DFT results

compound	symmetry	case	expt.	functional	result
Mo2SSe3	-	freestanding sheet, +3.2% uniaxial strain along a shortest lattice vector, other dimensions held	-	PBEsol	mean distance to the closest neighbouring atom 2.454 Å; z_max − z_min of the atomic positions 3.345 Å; distance from molybdenum to the closest atom in its first coordination shell 2.385 Å; longest Mo bond length in the first coordination shell 2.537 Å
cubic boron nitride	-	+2% biaxial strain in the (001) plane, other dimensions held	-	PBE	mean distance to the closest neighbouring atom 1.590 Å; distance from nitrogen to the closest atom in its first coordination shell 1.590 Å; longest N bond length in the first coordination shell 1.590 Å
TaSnS4	-	sheet	-	PBE	mean distance to the closest neighbouring atom 2.499 Å; z_max − z_min of the atomic positions 2.880 Å; lattice constant a 3.568 Å; lattice parameter b 6.527 Å; average distance from the S site to its 3 nearest neighbors 2.560 Å
monoclinic Li3AlGa2S3Se3	Cm, #8	on the lattice of In3AlGa2S3Se3	-	r2SCAN+D3(BJ)	mean distance to the closest neighbouring atom 2.347 Å; average distance from the Li site to its 4 nearest neighbors 2.704 Å
Pb2SeS	P-4m2	on the lattice of Hg2SeS	-	r2SCAN	mean distance to the closest neighbouring atom 2.597 Å; average distance from the Pb site to its 4 nearest neighbors 2.628 Å
vanadium ditelluride	-	freestanding sheet	-	PBE	mean distance to the closest neighbouring atom 2.720 Å; z_max − z_min of the atomic positions 3.506 Å; lattice constant a 3.602 Å; average distance from the V site to its 6 nearest neighbors 2.720 Å
cubic copper(II) gallate	Fd-3m, #227	on the lattice of CuRh2O4	-	PBEsol	mean distance to the closest neighbouring atom 2.013 Å; average distance from the Ga site to its 6 nearest neighbors 2.023 Å
cubic VPtSi	F-43m, #216	on the lattice of VRuSi	-	PBEsol	mean distance to the closest neighbouring atom 2.450 Å; average distance from the Pt site to its 8 nearest neighbors 2.450 Å
orthorhombic FeNiGe2	Pmc21, #26	-2.25% biaxial strain in the (001) plane, other dimensions held	-	PBE	mean distance to the closest neighbouring atom 2.335 Å; distance from germanium to the closest atom in its first coordination shell 2.331 Å; longest Ge bond length in the first coordination shell 2.774 Å
Bi2InSbTe6	-	sheet, +2% biaxial strain in its plane	-	PBE	mean distance to the closest neighbouring atom 3.035 Å; z_max − z_min of the atomic positions 7.293 Å; distance from bismuth to the closest atom in its first coordination shell 3.049 Å; longest Bi bond length in the first coordination shell 3.312 Å
HfMoO5	Pmn21	+2.4% uniaxial strain along [010], other dimensions held	-	PBE	mean distance to the closest neighbouring atom 1.898 Å; distance from molybdenum to the closest atom in its first coordination shell 1.717 Å; longest Mo bond length in the first coordination shell 1.778 Å
GaAlN2	Pm	+2.4% biaxial strain in the (010) plane, other dimensions held	-	PBEsol	mean distance to the closest neighbouring atom 1.937 Å; distance from gallium to the closest atom in its first coordination shell 1.959 Å; longest Ga bond length in the first coordination shell 1.998 Å
InNbO4	Pnna	on the lattice of BiNbO4	-	PBE	mean distance to the closest neighbouring atom 1.931 Å; average distance from the In site to its 4 nearest neighbors 2.118 Å
rhombohedral Li4CoZnIn2	R3m, #160	+1.6% biaxial strain in the (10-10) plane, other dimensions held	-	PBEsol	mean distance to the closest neighbouring atom 2.661 Å; distance from indium to the closest atom in its first coordination shell 2.623 Å; longest In bond length in the first coordination shell 3.255 Å
wurtzite indium(III) arsenide	-	-	a = 4.274 Å (wurtzite)	PBE	mean distance to the closest neighbouring atom 2.678 Å; lattice constant a 4.368 Å; c 7.176 Å; average distance from the In site to its 4 nearest neighbors 2.680 Å
hexagonal Ag3Cu2In	P-6m2, #187	+3% biaxial strain in the (0001) plane, other dimensions held	-	PBE	mean distance to the closest neighbouring atom 2.797 Å; distance from indium to the closest atom in its first coordination shell 2.816 Å; longest In bond length in the first coordination shell 3.055 Å